HSE06 run on K2AgPSe4 (Fddd) finished: calculated electronic band gap = 2.29 eV
HSE06 run on lithium iron aluminum oxide Li₄Fe₃AlO₈ (#166) finished: calculated electronic band gap = 2.94 eV
HSE06 run on silver rhodium molybdenum oxide AgRhMo₂O₈ (#164) finished: calculated electronic band gap = 3.28 eV
HSE06 run on KTlTiO3 (C2/c) finished: calculated electronic band gap = 3.78 eV